{"compound": "Ba2YAg3Bi4", "space_group": "P-4m2, no. 115", "system": "neutral Y antisite on the Ba site, 30-atom cell, chemical potentials of the pure elements", "method": "TM", "remark": "doubtful: it includes the strain energy of another functional's geometry", "defect formation enthalpy ΔHf [eV]": 1.8}